Task: estimate the r²SCAN result for HfNb2Sn (P4/mmm, tetragonal).
Answer: interband ε2 (0.5 eV) 56, interband ε2 (0.75 eV) 46, interband ε2 (1 eV) 34, interband ε2 (1.25 eV) 33, interband ε2 (1.5 eV) 32 and interband ε2 (2 eV) 25